First-principles data

With r2SCAN, we obtain for a (0 4 1)-oriented surface of CuMg₂Ba (Cmcm) a work function of 2.85 eV.
With r2SCAN, we obtain for a (0 3 1)-oriented surface of RhY₃ (Pnma) a work function of 3.31 eV.
Calculations on a (1 0 1)-oriented surface of CuPd₆Zr (P4/mmm) with r2SCAN yield a work function of 4.70 eV.
Calculations on a (1 1 0)-oriented surface of β-ditantalum hydride with r2SCAN yield a work function of 4.19 eV.
Calculations on a (1 0 0)-oriented surface of Cu₄NiHo (Cmmm) (treated as non-magnetic) with r2SCAN yield a work function of 4.10 eV.
Calculations on the (101) surface of HfZr4C4 (C2/m) with r2SCAN yield a work function of 3.28 eV.
Calculations on a (6 3 1)-oriented surface of Fe₈Mn (I4/mmm) with r2SCAN yield a work function of 4.08 eV.
Calculations on the (010) surface of SrIrIn2 (Cmcm) with r2SCAN yield a work function of 2.38 eV.
With r2SCAN, we obtain for a (0001)-oriented surface of Co₆ScGe₆ (P6/mmm) a work function of 5.02 eV.
Calculations on a (1 0 3)-oriented surface of ordered Hf₀.₁₂₅Zr₀.₈₇₅ (Immm) with r2SCAN yield a work function of 3.72 eV.
Calculations on a (101̄1)-oriented surface of Cu₄BaAs₂ (R3̄m) with r²SCAN+rVV10 yield a work function of 3.65 eV.
Calculations on a (112̄0)-oriented surface of WC-type vanadium mononitride (P6̄m2) with r2SCAN yield a work function of 4.18 eV. Measurements on VN (Fm-3m) find a work function of 3.56 eV.
With r2SCAN, we obtain for a (1 1 0)-oriented surface of Nb₅Ge (Cmmm) a work function of 4.28 eV.
With r²SCAN+rVV10, we obtain for the (001) surface of V5Ru2Os (I4/mmm) a work function of 3.73 eV.
With r²SCAN+rVV10, we obtain for a (0 1 0)-oriented surface of InBa (Cmcm) a work function of 2.27 eV.
Calculations on a (1 1 1)-oriented surface of Pd₃V (Pm3̄m) with r2SCAN yield a work function of 4.70 eV.